DFT results

DFT-LDA gives trigonal Ba$_{2}$PbS$_{3}$ (space group P$\bar{3}$m1) (P3m1 configuration, 33% heteroatomic pairs) (remark: doubtful: it includes the strain energy of another functional's geometry) a total energy with respect to the P$\bar{3}$m1 configuration with 33% unlike-atom pairs of -0.056 meV/atom.

PBEsol+D3(BJ) predicts that trigonal In$_{3}$AsSb$_{2}$ (space group P$\bar{3}$m1) (P3m1 configuration, 17% heteroatomic pairs) (remark: doubtful: it includes the strain energy of another functional's geometry) has a total energy with respect to the P$\bar{3}$m1 configuration with 33% unlike-atom pairs of 0.694 meV/atom.

HSEsol gives trigonal Sn$_{3}$S$_{2}$Se$_{4}$ (space group P3m1) (remark: doubtful: it includes the strain energy of another functional's geometry) a total energy with respect to the P$\bar{3}$m1 configuration with 33% unlike-atom pairs of -0.248 meV/atom.